{"compound": "ScRhO3", "space_group": "No. 148", "method": "r²SCAN", "theoretical density [g/cm3]": 5.84, "energy relative to the most stable decomposition products [meV per atom]": 67, "cohesive energy E_c [eV per atom]": 5.89}